Simulation summary

Crystal; Space group; Functional; Result
C₁₃H₁₅Cl₂NO; No. 4; r2SCAN+rVV10; "average C Bader charge 0.14 e; average H Bader charge 0.08 e; average O Bader charge -1.26 e; average N Bader charge -1.30 e; average Cl Bader charge -0.22 e"
Co₂GaSr; No. 166; r2SCAN meta-GGA; "average Sr Bader charge 1.33 e; average Co Bader charge -0.50 e; average Ga Bader charge -0.32 e"